Simulation summary

[DFT (r2SCAN)] LuBe2CN (P3m1, trigonal): magnetization M = 0.00 μ_B/atom
[r2SCAN+rVV10] TlW6Br9Cl4 (Imm2, orthorhombic): magnetization M = 0.00 μ_B/atom
[HSEsol] RbCdP (P-6m2, hexagonal): magnetization M = 0.00 μ_B/atom
[DFT (r2SCAN)] Hf2TaW2C5 (I4/mmm, tetragonal): magnetization M = 0.00 μ_B/atom
[DFT-PBEsol] L21 Ni2FeAl: magnetization M = 0.80 μ_B/atom
[DFT (r2SCAN)] K2CuZnTe4 (I-4m2, tetragonal): magnetization M = 0.00 μ_B/atom
[r2SCAN+D4] C2N4S2 (P21/c): magnetization M = 0.00 μ_B/atom
[vdW-DF-cx] Tl2Se (P-3m1): magnetization M = 0.00 μ_B/atom
[DFT (r2SCAN)] Li4Ni2CoAlO8 (P-1, triclinic): magnetization M = 0.00 μ_B/atom
[PBE0] PbCO3 (R-3c, rhombohedral): magnetization M = 0.00 μ_B/atom
[DFT (r2SCAN)] Lu2CrFeSi4 (Amm2, orthorhombic): magnetization M = 0.50 μ_B/atom
[DFT (r2SCAN)] TaCo2Al5 (I4/mmm, tetragonal): magnetization M = 0.00 μ_B/atom
[DFT (r2SCAN)] Mn3Cu3As2P (P-62m, hexagonal): magnetization M = 0.55 μ_B/atom
[r2SCAN+rVV10] PaOF3 (R3m, rhombohedral): magnetization M = 0.00 μ_B/atom
[DFT-PBE] Li4Rh2GaPb (I-42d, tetragonal): magnetization M = 0.00 μ_B/atom
[DFT (r2SCAN)] Ti4NiCu (P4/mmm, tetragonal): magnetization M = 0.00 μ_B/atom